Calculated properties

When a neutral Pt vacancy (site 4 of 4) in Pt4NiCuAl9 in P1 (45-atom cell) is calculated with HSE06, the density of states within about 0.4 eV of the Fermi level is 0.344 states/eV per atom.
We ran vdW-DF3-opt1 on Ag1 Li2 Pt9 in P-3m1 and found that its formation energy is -0.26 eV/atom.
We ran r²SCAN on Zn substituting for Al (next to 4 Sb) in GaAl2PSb2 in P3m1 (1 in 18) and found that its lattice constant a is 4.192 Å, its lattice constant c is 10.34 Å, its mean distance from the doped site to its 4 nearest neighbours is 2.582 Å and its change in volume per atom is -0.438 %.
When Ag4 Cu2 O8 Zn1 in I4/mmm is calculated with MACE-MPA-0 (machine-learned potential), the formation energy is -0.50 eV/atom.
When the (010) Ge2 P1 Sc6 Te3 surface in C2/m (5.9 Å thick layer) is calculated with r2SCAN+D3(BJ)-ATM+SOC, the density of states within about 0.2 eV of the Fermi level is 0.746 states/eV per atom.
We ran PBEsol on Sc5Sb4Te in I4/m and found that its theoretical band gap is 0.00 eV.
When the (11-20) Fr1 Sc1 Se2 surface in P6_3/mmc (10.0 Å thick layer) is calculated with PBEsol, the electron affinity is 2.52 eV.
We ran PBEsol+DMFT on the (100) Mn1 N3 Zn2 surface in Cmc2_1 (9.4 Å thick layer) (remark: not the ground state) and found that its largest lasting moment of a d shell in the paramagnet is 1.743 μB and its largest instantaneous moment of a d shell is 2.345 μB.
We ran r²SCAN on Hf1 Ni11 P1 in C2/m and found that its density of states within about 0.4 eV of the Fermi level is 1.323 states/eV per atom.
When Ga3 Ni1 Sr1 in I4mm is calculated with r²SCAN, the volume is 19.1 Å³/atom.
We ran PET-MAD-S 1.6 (machine-learned potential) on La2Ta4Si3GeC2 in I4mm and found that its formation energy is -0.70 eV/atom.
When a neutral Te vacancy defect in Cr2 Sn1 Te4 in I4_1/amd (28-atom supercell) is calculated with r²SCAN (remark: doubtful: the moment doesn't fit the electron count, so bands are partly filled on this k-mesh), the net spin moment of the cell is 27.22 μB and the largest spin moment on one atom is 3.785 μB.